Compound & Space group & Theory & Result \\
\hline
copper silver selenide & Pnma & DFT-r2SCAN & EFG tensor eigenvalue V$_{zz}$ for Ag -8.34 ×10²¹ V/m²; EFG asymmetry (Ag) 0.47; EFG tensor eigenvalue V$_{zz}$ for Cu 8.71 ×10²¹ V/m²; EFG asymmetry (Cu) 0.08; unsigned quadrupole coupling constant (QCC) of Cu 46.3 MHz; highest zero-field quadrupole resonance frequency of the Cu nuclei 23.2 MHz \\
CaSnP & P4/nmm & r²SCAN+rVV10 & EFG tensor eigenvalue V$_{zz}$ for Ca 3.66 ×10²¹ V/m²; EFG asymmetry (Ca) 0.00; unsigned quadrupole coupling constant (QCC) of Ca 3.62 MHz; highest zero-field quadrupole resonance frequency of the Ca nuclei 0.775 MHz; EFG tensor eigenvalue V$_{zz}$ for Sn -14.5 ×10²¹ V/m²; EFG asymmetry (Sn) 0.00 \\
HfTaGa & Ima2 & DFT-r2SCAN & EFG tensor eigenvalue V$_{zz}$ for Hf -8.16 ×10²¹ V/m²; EFG asymmetry (Hf) 0.19; unsigned quadrupole coupling constant (QCC) of Hf 665 MHz; highest zero-field quadrupole resonance frequency of the Hf nuclei 142 MHz; EFG tensor eigenvalue V$_{zz}$ for Ta -10.1 ×10²¹ V/m²; EFG asymmetry (Ta) 0.65 \\
CeCs$_2$I$_4$Cl$_2$ & C2/m, #12 & r²SCAN+rVV10 & EFG tensor eigenvalue V$_{zz}$ for I 13.1 ×10²¹ V/m²; EFG asymmetry (I) 0.51; unsigned quadrupole coupling constant (QCC) of I 217 MHz; highest zero-field quadrupole resonance frequency of the I nuclei 62.3 MHz; EFG tensor eigenvalue V$_{zz}$ for Cl 3.01 ×10²¹ V/m²; EFG asymmetry (Cl) 0.72 \\
Bi$_3$FeO$_7$ & P2$_1$ & r²SCAN+U & EFG tensor eigenvalue V$_{zz}$ for Fe -5.04 ×10²¹ V/m²; EFG asymmetry (Fe) 0.95 \\
Ba3PTe & P21/m & r²SCAN+rVV10 & EFG tensor eigenvalue V$_{zz}$ for P -0.25 ×10²¹ V/m²; EFG asymmetry (P) 0.36; EFG tensor eigenvalue V$_{zz}$ for Te 4.55 ×10²¹ V/m²; EFG asymmetry (Te) 0.72 \\
Na$_2$MnZr$_2$S$_6$ & C2/m & DFT-r2SCAN & EFG tensor eigenvalue V$_{zz}$ for Na -0.31 ×10²¹ V/m²; EFG asymmetry (Na) 0.01; unsigned quadrupole coupling constant (QCC) of Na 0.772 MHz; highest zero-field quadrupole resonance frequency of the Na nuclei 0.386 MHz; EFG tensor eigenvalue V$_{zz}$ for Mn -1.48 ×10²¹ V/m²; EFG asymmetry (Mn) 0.68 \\
RbZnInCl$_6$ & P$\bar{3}$1c & r²SCAN+rVV10 & EFG tensor eigenvalue V$_{zz}$ for Cl -10.2 ×10²¹ V/m²; EFG asymmetry (Cl) 0.73; unsigned quadrupole coupling constant (QCC) of Cl 20.1 MHz; highest zero-field quadrupole resonance frequency of the Cl nuclei 10.9 MHz \\
Ni$_2$TaIn & P4/mmm & DFT-r2SCAN & EFG tensor eigenvalue V$_{zz}$ for Ni -2.74 ×10²¹ V/m²; EFG asymmetry (Ni) 0.00; unsigned quadrupole coupling constant (QCC) of Ni 10.7 MHz; highest zero-field quadrupole resonance frequency of the Ni nuclei 5.36 MHz; EFG tensor eigenvalue V$_{zz}$ for Ta 13.5 ×10²¹ V/m²; EFG asymmetry (Ta) 0.00 \\
Li$_3$FeHP$_2$O$_8$ & P$\bar{1}$ & r²SCAN+U & EFG tensor eigenvalue V$_{zz}$ for Fe 15.9 ×10²¹ V/m²; EFG asymmetry (Fe) 0.27; EFG tensor eigenvalue V$_{zz}$ for H 0.45 ×10²¹ V/m²; EFG asymmetry (H) 0.91; unsigned quadrupole coupling constant (QCC) of H 0.031 MHz; highest zero-field quadrupole resonance frequency of the H nuclei 0.030 MHz \\
CaNi$_3$RhC & P6/mmm & DFT-r2SCAN & EFG tensor eigenvalue V$_{zz}$ for Ni 1.26 ×10²¹ V/m²; EFG asymmetry (Ni) 0.01; unsigned quadrupole coupling constant (QCC) of Ni 4.94 MHz; highest zero-field quadrupole resonance frequency of the Ni nuclei 2.47 MHz; EFG tensor eigenvalue V$_{zz}$ for Rh -6.36 ×10²¹ V/m²; EFG asymmetry (Rh) 0.00 \\
C$_{10}$H$_{10}$Cl$_2$N$_2$O$_8$ & P2$_1$/c & r²SCAN+rVV10 & EFG tensor eigenvalue V$_{zz}$ for N 1.67 ×10²¹ V/m²; EFG asymmetry (N) 0.22; unsigned quadrupole coupling constant (QCC) of N 0.826 MHz; highest zero-field quadrupole resonance frequency of the N nuclei 0.664 MHz; EFG tensor eigenvalue V$_{zz}$ for Cl 0.21 ×10²¹ V/m²; EFG asymmetry (Cl) 0.86 \\
GdRh$_2$In & P4/mmm & DFT-r2SCAN & EFG tensor eigenvalue V$_{zz}$ for Gd 6.39 ×10²¹ V/m²; EFG asymmetry (Gd) 0.00; unsigned quadrupole coupling constant (QCC) of Gd 196 MHz; highest zero-field quadrupole resonance frequency of the Gd nuclei 98.1 MHz; EFG tensor eigenvalue V$_{zz}$ for Rh -5.69 ×10²¹ V/m²; EFG asymmetry (Rh) 0.30 \\
BaSrNi3 & P3m1 & r²SCAN+rVV10 & EFG tensor eigenvalue V$_{zz}$ for Ba -12.3 ×10²¹ V/m²; EFG asymmetry (Ba) 0.00; unsigned quadrupole coupling constant (QCC) of Ba 70.1 MHz; highest zero-field quadrupole resonance frequency of the Ba nuclei 35.1 MHz; EFG tensor eigenvalue V$_{zz}$ for Sr -4.87 ×10²¹ V/m²; EFG asymmetry (Sr) 0.00 \\
HfAu$_4$ & I4/m & DFT-r2SCAN & EFG tensor eigenvalue V$_{zz}$ for Hf -7.40 ×10²¹ V/m²; EFG asymmetry (Hf) 0.00; unsigned quadrupole coupling constant (QCC) of Hf 603 MHz; highest zero-field quadrupole resonance frequency of the Hf nuclei 129 MHz \\
CrRh$_2$O$_6$ & P4$_2$/mnm & DFT-r2SCAN & EFG tensor eigenvalue V$_{zz}$ for Cr -5.27 ×10²¹ V/m²; EFG asymmetry (Cr) 0.25; unsigned quadrupole coupling constant (QCC) of Cr 19.1 MHz; highest zero-field quadrupole resonance frequency of the Cr nuclei 9.66 MHz; EFG tensor eigenvalue V$_{zz}$ for Rh -7.06 ×10²¹ V/m²; EFG asymmetry (Rh) 0.36 \\
BaZnAl$_3$ & I4mm & DFT-r2SCAN & EFG tensor eigenvalue V$_{zz}$ for Ba 3.65 ×10²¹ V/m²; EFG asymmetry (Ba) 0.00; unsigned quadrupole coupling constant (QCC) of Ba 20.8 MHz; highest zero-field quadrupole resonance frequency of the Ba nuclei 10.4 MHz; EFG tensor eigenvalue V$_{zz}$ for Zn -1.02 ×10²¹ V/m²; EFG asymmetry (Zn) 0.00 \\
BiSiSe$_3$ & R$\bar{3}$ & r²SCAN+rVV10 & EFG tensor eigenvalue V$_{zz}$ for Se 17.3 ×10²¹ V/m²; EFG asymmetry (Se) 0.37 \\
Y$_5$P$_4$S & I4/m & DFT-r2SCAN & EFG tensor eigenvalue V$_{zz}$ for P -0.48 ×10²¹ V/m²; EFG asymmetry (P) 0.32; EFG tensor eigenvalue V$_{zz}$ for S -0.21 ×10²¹ V/m²; EFG asymmetry (S) 0.00; unsigned quadrupole coupling constant (QCC) of S 0.351 MHz; highest zero-field quadrupole resonance frequency of the S nuclei 0.176 MHz \\
Ba$_3$SrMg$_8$ & P3m1 & DFT-r2SCAN & EFG tensor eigenvalue V$_{zz}$ for Sr 1.37 ×10²¹ V/m²; EFG asymmetry (Sr) 0.00; unsigned quadrupole coupling constant (QCC) of Sr 10.1 MHz; highest zero-field quadrupole resonance frequency of the Sr nuclei 1.68 MHz \\
Y6CoI10 & P-1 & r²SCAN+rVV10 & EFG tensor eigenvalue V$_{zz}$ for Co 10.1 ×10²¹ V/m²; EFG asymmetry (Co) 0.04; unsigned quadrupole coupling constant (QCC) of Co 103 MHz; highest zero-field quadrupole resonance frequency of the Co nuclei 22.0 MHz \\
LaAu$_{10}$Al$_2$ & Fmmm & DFT-r2SCAN & EFG tensor eigenvalue V$_{zz}$ for La 7.26 ×10²¹ V/m²; EFG asymmetry (La) 0.08; unsigned quadrupole coupling constant (QCC) of La 36.1 MHz; highest zero-field quadrupole resonance frequency of the La nuclei 7.74 MHz; EFG tensor eigenvalue V$_{zz}$ for Al 0.43 ×10²¹ V/m²; EFG asymmetry (Al) 0.86 \\
PrNiSi2 & Cmcm & DFT-r2SCAN & EFG tensor eigenvalue V$_{zz}$ for Ni -0.90 ×10²¹ V/m²; EFG asymmetry (Ni) 0.88; unsigned quadrupole coupling constant (QCC) of Ni 3.54 MHz; highest zero-field quadrupole resonance frequency of the Ni nuclei 1.99 MHz \\
Fe$_2$Co & P4/mmm & DFT-r2SCAN & EFG tensor eigenvalue V$_{zz}$ for Co -0.30 ×10²¹ V/m²; EFG asymmetry (Co) 0.00; unsigned quadrupole coupling constant (QCC) of Co 3.04 MHz; highest zero-field quadrupole resonance frequency of the Co nuclei 0.652 MHz \\